Computed values

Q: What does DFT (PBEsol) give for a neutral B vacancy in niobium iron boride Nb2FeB2 in P4/mbm (30-atom cell, μi = μi(pure element))?
A: The formation energy is 2.81 eV.

Q: What does r2SCAN meta-GGA give for a neutral N vacancy in zirconium niobium nitride ZrNb5N6 in R32 (48-atom cell, μi = μi(pure element))?
A: The formation energy is 3.12 eV.

Task: estimate the DFT-LDA result for a neutral S vacancy (site 1 of 3) in Cd2Zn2S3Te in Pm (32-atom cell, from the pure elements) (remark: doubtful: it includes the strain energy of another functional's geometry).
Answer: formation energy 3.87 eV

Task: estimate the DFT-LDA result for a neutral Al-on-Au antisite (4-fold site) in gold aluminum phosphide Au4AlP10 in R3m (30-atom cell, μi = μi(pure element)) (remark: doubtful: it includes the strain energy of another functional's geometry).
Answer: formation energy 0.13 eV

Task: estimate the optB86b-vdW result for a neutral Sr vacancy in strontium rhodium germanide SrRhGe3 in I4mm (25-atom cell, μi = μi(pure element)) (remark: doubtful: it includes the strain energy of another functional's geometry).
Answer: formation energy 3.93 eV

Q: What does HSE06 hybrid DFT give for a neutral Pd vacancy in Sc-Pd-Ni compound ScPd2Ni in P4/mmm (32-atom cell, μi = μi(pure element)) (remark: doubtful: it includes the strain energy of another functional's geometry)?
A: The formation energy is 0.72 eV.

Task: estimate the MACE-MPA-0 (machine-learned potential) result for a neutral Ge vacancy (site 2 of 4) in SnGe5Si2 in Amm2 (32-atom cell, μi = μi(pure element)).
Answer: formation energy 2.04 eV

Task: estimate the r2SCAN+SOC result for a neutral Y vacancy in yttrium palladium telluride YPd5Te in P4/mmm (28-atom cell, μi = μi(pure element)).
Answer: formation energy 4.58 eV

Task: estimate the DFT (PBEsol) result for a neutral Ti-on-Hf antisite in Hf-Ti-In-Al compound HfTiInAl in P4mm (32-atom cell, μi = μi(pure element)).
Answer: formation energy -0.04 eV

Q: What does DFT (PBEsol) give for a neutral Ge-on-Co antisite in iron cobalt germanide Fe6CoGe in P4/mmm (32-atom cell, μi = μi(pure element))?
A: The formation energy is -0.67 eV.

Task: estimate the rev-vdW-DF2 result for a neutral F vacancy in BaGaSbF in P4/nmm (32-atom cell, μi = μi(pure element)) (remark: doubtful: it includes the strain energy of another functional's geometry).
Answer: formation energy 5.94 eV

Task: estimate the MACE-MPA-0 (machine-learned potential) result for a neutral native La interstitial in lanthanum tantalum oxide LaTa4O12 in Im-3m (34-atom cell, μi = μi(pure element)).
Answer: formation energy -9.83 eV